Simulation summary

Q: What does ωB97M-V/SMD//B3LYP-D4 give for the aqueous cleavage of the Ge-N bond of Ge(OH)3-NH2 (a cluster model of the oxidised surface of a nitride of Ge) by HF2⁻ (3 further explicit waters, etchant at 1 mol/L, associative path) (remark: this method missed its lab check; the change with temperature is unreliable)?
A: The ΔG‡(80 °C, largest rise from reactants or any earlier minimum) is 39.0 kJ/mol and the decadic logarithm of the Eyring–Polanyi rate per bond in s⁻¹ at 80 °C with etchant at 1 mol dm⁻³ is 7.1.

Task: estimate the ωB97M-V/SMD//B3LYP-D4 result for Ge–O bond cleavage in GeF3-OSiH3 (a cluster model of SiGe oxide) by HF in aqueous solution (associative pathway, 3 additional explicit waters, etchant concentration 1 mol/L) (remark: this method missed its lab check; the change with temperature is unreliable).
Answer: ΔG‡(80 °C, largest rise from reactants or any earlier minimum) 45.1 kJ/mol and decadic logarithm of the Eyring–Polanyi rate per bond in s⁻¹ at 80 °C with etchant at 1 mol dm⁻³ 6.2

Q: What does ωB97M-V/SMD//B3LYP-D4 give for the aqueous oxidation of the Si-Si bond of Si(AsH2)(SiH3)(OH)-SiH3 (a cluster model of silicon with arsenic) by H2O2 (stepwise oxidative pathway, 1 M etchant, 3 added explicit waters) (remark: this method missed its lab check; the change with temperature is unreliable)?
A: The ΔG‡(80 °C, largest rise from reactants or any earlier minimum) is 120.1 kJ/mol and the decadic logarithm of the Eyring–Polanyi rate per bond in s⁻¹ at 80 °C with etchant at 1 mol dm⁻³ is -4.9.

Q: What does ωB97M-V/SMD//B3LYP-D4 give for water-induced Ge–H bond rupture in Ge(SiH3)3–H, a cluster model for SiGe, in aqueous solution (adduct-free direct route in pure H₂O, 3 explicit waters in addition to the reactants) (remark: this method missed its lab check; the change with temperature is unreliable; ωB97M-V's barriers for Ge and SiGe are far above those from measured etch rates)?
A: The ΔG‡(80 °C, largest rise from reactants or any earlier minimum) is 204.6 kJ/mol, the log₁₀(k_TST/s⁻¹) per bond (pure H₂O, 80 °C) is -17.4, the ΔG‡(160 °C, largest rise from reactants or any earlier minimum) is 216.4 kJ/mol and the log₁₀(k_TST/s⁻¹) per bond (pure H₂O, 160 °C) is -13.1.